[PBEsol on HSE06 geometries] monoclinic ZrO2 [P21/c], La on Zr's site next to N on O's site, charge -1, spin 1/2, on the O site with 4 Zr at a mean 2.21 Å, about C1 symmetry, nucleus: Zr with 6 O at 2.06 to 2.26 Å and 1 N at 2.28 Å, 2.28 Å from the atom with the most spin (remark: this charge is never the stable one; the isotropic part lacks core polarization): ⁹¹Zr anisotropic hyperfine coupling constant b (A∥ = a + 2b) = 0.62 MHz
[r2SCAN on HSE06 geometries] ordered Hf0.5Zr0.5O2 [Pc], Si_Hf-W_Hf associate, polar orthorhombic phase, Hf and Zr in alternate (001) planes, charge -1, spin 3/2, about C1 symmetry, nucleus: Zr with 7 O at 2.05 to 2.28 Å, 3.42 Å from the atom with the most spin (remark: hardly checked against measurements for such a metal; the isotropic part lacks core polarization; in a test radical the isotropic part was over 25% off the all-electron value): ⁹¹Zr anisotropic hyperfine coupling constant b (A∥ = a + 2b) = -0.26 MHz